Computed values

We ran GGA-PBEsol on Cd substituting for Ag in Sr3CaAg4 [P4/mmm] (1 in 16) and found that its ΔE_sub is -0.1 eV.
We ran MACE-MPA-0+D3(BJ) (machine-learned potential) on Tl replacing In (site 2 of 2) in Rb₄In₂S₅ [P1̄, No. 2] (1 in 8) and found that its ΔE_sub is 1.3 eV.